Crystal; Space group; System; Functional; Remark; Near-Fermi-level density of states (DOS, window half-width ≈ 0.4 eV) [states/eV per atom]
zirconium niobium sulfide Zr₃NbS₈; R3̄m, No. 166; neutral native S interstitial, supercell size: 24 atoms; rVV10; -; 0.367
VW7Mo4Pd4; I4mm; -; DFT (r2SCAN); doubtful: the average over energy may be far from the value at the Fermi level itself, and can even change the other way; 0.704
thallium telluride Tl₅Te₃; I4/mcm, No. 140; neutral Tl-on-Te antisite (8-fold site), supercell size: 32 atoms; DFT-PBEsol; -; 0.251
rock-salt indium(II) selenide; Fm3̄m, No. 225; Hf substituting for In, 1 of 16 replaced; hybrid DFT (HSE06); -; 0.381